DFT results

At the r2SCAN level, L12 NbZn3 (Pm-3m, #221) (remark: not checked against measurements) shows a squared intraband plasma frequency in energy units, ħ²ω_p² of 21.2 eV².
According to DD-PBE0, an interstitial O2 molecule in a-InZnO with In:Zn = 1:3 (site adjoining a void, optimized at q = 0 to O2 of spin multiplicity 3, one O with no M–O bond, the other with a 2.27 Å bond to Zn, εF at the CBM, chemical potential set by O2 gas) (remark: a learned potential made the glass; not checked against measurements, and a related check on crystals missed; without dispersion; one site in one model; includes a lasting rearrangement of the glass) has a formation energy of the defect in the -2 charge state of -0.31 eV.
According to PBEsol, the band of the rock of CH3 bonded to Si (the highest in wavenumber of 3 such; 2 modes per cell) at the reacting site after the step N-H* + SiMe3Cl → N-SiMe2Cl* + CH4 on (0001) face of beta-Si3N4 carrying 6.0 NH2 sites and 6.0 NH sites per nm² (supercell cross-section 1.5 nm²) (remark: such values missed their lab check in r2SCAN+rVV10; the product may have lower forms) has an intensity-weighted centroid of the harmonic frequencies of 816 cm⁻¹.
According to r2SCAN on r2SCAN+rVV10 geometries, a surface W atom (bonded to H and 10 W, and to 2 C of the adsorbate; 0.1 Å above the adsorbate-free surface's top heavy atom) beside reacted ZnEt2 (split into C2H5Zn (on W) and C2H5 (on W)) on bare W(110) (coverage 0.88 per nm²) (remark: other products may be lower) has a ground-state Bader charge of W of 0.26 e and a Bader charge on core-ionised W, counting the hole's positive charge of -0.32 e.
At the a collision-limit estimate on r2SCAN-D4//PBE0-D3(BJ) level, the gas-phase reaction Al(OSiMe3)3 → Al(OSiMe3)2 + OSiMe3 (remark: not checked against measurements) shows a log10 of the upper limit to the high-pressure-limit rate constant (s⁻¹) at 200 °C of -38.5, a log10 of the upper limit to the high-pressure-limit rate constant (s⁻¹) at 300 °C of -28.1 and a log10 of the upper limit to the high-pressure-limit rate constant (s⁻¹) at 400 °C of -20.9.
According to r2SCAN, substitutional iodine (I_Ge) in diamond-cubic germanium has an I–Ge nearest-neighbour bond length for charge +2 of 2.79 Å, a displacement of I from the lattice site in charge state +2 of 0.09 Å, an I–Ge nearest-neighbour bond length for charge +1 of 2.79 Å, a displacement of I from the lattice site in charge state +1 of 0.07 Å, an I–Ge nearest-neighbour bond length for charge 0 of 2.74 Å and a displacement of I from the lattice site in charge state 0 of 0.93 Å.
According to rev-vdW-DF2//r2SCAN+rVV10, SiHCl3 on clean α-Al2O3(0001) (coverage 0.73 per nm², reacted: split into SiHCl2 (on Al and O) and Cl (on Al), 1 Si-Cl bond opened) (remark: not checked against measurements; other products may be lower) has an E_ads for reactive adsorption from the gas phase (negative if exothermic) of -2.00 eV.
According to transition-state theory on rev-vdW-DF2//r2SCAN+rVV10, the reaction [C4H7O2]* + HfCl4 → Cl* + [C4H7O2]HfCl3 at a full inhibitor layer of butanoic acid (bound by nPrCOOH + OH* → C4H7O2* + H2O; 3.4 per nm²), less one molecule per cell, on amorphous SiO2 surface bearing 4.1 OH groups per nm² (10 Pa gas pressure, 1.45 nm² cell) (remark: not checked against measurements; a higher saddle may lie on the way; an unconfirmed saddle; one patch of a glass that a learned potential made; the slab has a lower form; with estimated vibrations) has a common logarithm of the forward reaction rate coefficient (per second, from the adsorbed state) at 250 °C of -4.4.
At the ωB97M-V/C-PCM//B3LYP-D4 level, aqueous Si-O scission with HCl as the etching species (Si(OSiH3)F2-OSiH3 cluster for SiO2) (3 additional explicit water molecules, 1 M preassociated etchant, associative pathway) (remark: this method missed its lab check) shows a Δ‡G at 25 °C (greatest increase from the reactants or any preceding local minimum) of 97.2 kJ mol⁻¹ and a log10 of the per-bond transition state theory rate in s⁻¹ at 25 °C with 1 M preformed etchant complex of -4.2.
According to r2SCAN, an O atom (bonded to 1 In and 3 Ga; 3.07 Å from the defect) at interstitial H (charge +1; as a hydroxyl; nearest metals Ga at 2.4 Å, Ga at 2.4 Å, Ga at 2.7 Å, Ga at 2.8 Å and Ga at 3.0 Å) in amorphous In-Ga mixed oxide with a molar In-to-Ga ratio of 1:2 (remark: such values missed their lab check; a learned potential made the glass; includes a lasting rearrangement of the glass) has a C_Q (e²qQ/h) of ¹⁷O of 3.79 MHz and an EFG asymmetry parameter η of 0.79.
According to RPBE on rescaled PBEsol geometries, a (100) slab of Cu (copper) (Fm-3m, #225) (unreconstructed surface) (remark: not checked against measurements) has a surface energy γ of 1.23 J/m2. When it is measured, the surface energy is 1.7 J/m² (single crystal, (100) face, 300 K).
At the r2SCAN level, the bismuth–hydrogen complex (Bi_Si–H_i) in diamond cubic elemental silicon (Fd-3m, #227) (charge 0, C3v symmetry, local vibrational mode: the highest of 2, mainly a stretch of Si-H) shows a harmonic wavenumber of 1834 cm⁻¹, a harmonic vibrational frequency (64-site supercell, single k-point) of 1810 cm⁻¹, a wavenumber ν̃ in the harmonic approximation for ²H on the defect's H site of 1314 cm⁻¹ and a harmonic frequency with one ²⁸Si atom 1.54 Å from the defect's H replaced by ³⁰Si of 1832 cm⁻¹.